DFT results

When a sheet of Ga2SeTe is calculated with GGA-PBE (remark: doubtful), the ionisation energy is 5.2 eV. When Ge3Ir4Si [#146] is calculated with r²SCAN, the lowest ω_opt(Γ) (< 0 if imaginary) is 88.54 cm⁻¹. When Al2BGaN4 [#6] (under 6 GPa) is calculated with HSE06@PBE, the calculated band gap E_g is 4.7 eV. When In2GaAlSe6 [P-6m2] is calculated with MACE-MPA-0 (machine-learned potential), the modulus of rigidity (Hill average) is 13.58 GPa, the Hill Young's modulus E_H is 37.76 GPa, the elastic constant C11 is 77.78 GPa, the elastic constant C12 is 68.37 GPa, the elastic constant C13 is 32.43 GPa and the elastic constant C33 is 97.72 GPa. We ran MACE-MPA-0 (machine-learned potential) on HfN3RuTi [#156] and found that its bulk elastic modulus is 157 GPa. We ran optB88-vdW on Li2IrGa [F-43m] (remark: without LO-TO splitting) and found that its top zone-centre optical mode is 430 cm⁻¹. We ran GGA-PBEsol on Ag2Cd [#139] ((001) biaxial strain, ε = -1.5%) and found that its calculated band gap E_g is 0.0 eV. We ran GGA-PBEsol on Cu7NaO4 [#12] and found that its Θ_D (elastic) is 129.4 K. We ran Stillinger-Weber (force field) on SeTe3Zn4 [#25] and found that its lowest ω_opt(Γ) (< 0 if imaginary) is 62.89 cm⁻¹. When AgInSn [Amm2] is calculated with GGA-PBEsol (remark: doubtful), the D(E) averaged from about 0.2 eV below to about 0.2 eV above E_F is 0.356 states/eV per atom. We ran MACE-MPA-0 (machine-learned potential) on Hf2S8TiZr [#111] (under 2.5 GPa) and found that its atomic volume is 20 Å3/atom. When AuBi2PdSn6 [#3] ((100) biaxial strain, ε = -1.2%) is calculated with GGA-PBEsol (remark: doubtful), the D(E) averaged from about 0.2 eV below to about 0.2 eV above E_F is 0.393 states/eV per atom. When CN4Nb5 [#166] (under 6 GPa) is calculated with r²SCAN, the dilatation ΔV/V is -1.837 %. When Ge7SeTe6 [#146] ((0001) biaxial strain, ε = -3.6%) is calculated with r²SCAN (remark: doubtful: the gap is so narrow that the bands may be crossed or inverted), the calculated band gap E_g is 0.1 eV. We ran GGA-PBEsol on AgCrS2 [#160] (remark: doubtful) and found that its average electron effective mass is 0.61 m₀. We ran GGA-PBE on AsF6Rb [#148] and found that its average electron effective mass is 0.86 m₀.